DFT results

Crystal; Space group; System; Functional; Mean outward relaxation of the nearest neighbours around the defect [Å]; Maximum displacement of a host atom from its unrelaxed position [Å]
CdS; I-4m2; neutral Cd vacancy, under -0.5% of biaxial strain in the (001) plane, 32-atom cell; DFT (PBE); -0.077; 0.079
In4SbAs3; P-43m; neutral Sb vacancy, 32-atom cell; DFT (PBEsol); -0.395; 0.395
PtSeTe; P3m1; neutral Pt vacancy, 27-atom cell; DFT (PBEsol); 0.027; 0.111
AlGaAsSb; R3m, #160; neutral aluminum vacancy (VAl), 28-atom simulation cell; DFT (PBE); -0.356; 0.405